## fcc Ni, under uniaxial strain of +1.5% in the [111] direction, other dimensions fixed
PBEsol+DMFT results
largest lasting magnetic moment of any d shell in the paramagnetic regime: 0.328 Bohr magnetons
max. d-shell μ_inst: 1.041 Bohr magnetons
quasi-particle mass in units of the bare band mass: 2.325

## Ag2RuBr6 (R-3)
PBEsol+DMFT results
largest lasting magnetic moment of any d shell in the paramagnetic regime: 1.610 Bohr magnetons
max. d-shell μ_inst: 2.057 Bohr magnetons

## rhombohedral Sr2La2NiW2O12 (R-3m, No. 166), under 20 GPa
PBEsol+DMFT results
largest lasting magnetic moment of any d shell in the paramagnetic regime: 1.772 Bohr magnetons
max. d-shell μ_inst: 1.843 Bohr magnetons

## monoclinic Mn2PtCu8 (C2/m, No. 12)
PBEsol+DMFT results
remark: not the ground state
largest lasting magnetic moment of any d shell in the paramagnetic regime: 3.610 Bohr magnetons
max. d-shell μ_inst: 3.735 Bohr magnetons